Calculated properties

crystal & space group & theory & result \\
\hline
ordered Ti$_{0.5}$Zr$_{1.5}$Ga & Fmm2 & HSE06 hybrid DFT & DOS near E$_F$ (about ±0.2 eV) 0.738 states/eV per atom \\
Mo$_2$WRu$_3$Ni$_6$ & C2/m & vdW-DF & DOS near E$_F$ (about ±0.4 eV) 0.894 states/eV per atom \\